Computed values

Task: estimate the HSE06+SOC result for conduction electrons in BaGeB2S6 (space group P1).
Answer: Seebeck coefficient at 300 K (doping 1e+18 per cm³) -598 μV/K, Seebeck coefficient at 300 K (doping 1e+19 per cm³) -400 μV/K, Seebeck coefficient at 300 K (doping 1e+20 per cm³) -209 μV/K and Seebeck coefficient at 300 K (doping 1e+21 per cm³) -70 μV/K

Task: estimate the r2SCAN meta-GGA result for NaSr4Sb3O12 (space group P21/c).
Answer: electronic permittivity 3.71, ionic permittivity 14.4, refractive index 1.92, birefringence 0.007, reflectance below the gap 0.100 and electronic polarisability 30.2 Å³ per formula unit

Task: estimate the r2SCAN meta-GGA result for SrMn2P2 (space group I4/mmm) (temperature: 300 K).
Answer: lattice thermal conductivity 5.3 W/(m K), isotopically pure lattice thermal conductivity 5.3 W/(m K), lattice thermal conductivity in 100 nm grains 3.9 W/(m K), lattice thermal diffusivity 2.7 mm²/s, isochoric heat capacity 1.93 MJ/(m³ K) and heat capacity weighted anharmonic linewidth percent of frequency 1.2

Q: What does r2SCAN meta-GGA give for Ag2Se (space group Pnma)?
A: The rms displacement along one axis at 0 K (Ag) is 0.051 Å and the rms displacement along one axis at 0 K (Se) is 0.048 Å.